{"compound": "alpha-germanium selenide", "system": "silver substitutional on germanium", "method": "r²SCAN+rVV10", "QTAIM charge of the Ag atom with the defect in the -1 charge state [e]": 0.34}